First-principles data

Q: What does GGA-PBEsol give for orthorhombic iron diselenide ((100) plane strained biaxially by -1.2%)?
A: The maximum distance from Fe to its first-shell neighbors is 2.332 Å and the ε⊥ (normal to the (100) plane) is 0.795 %.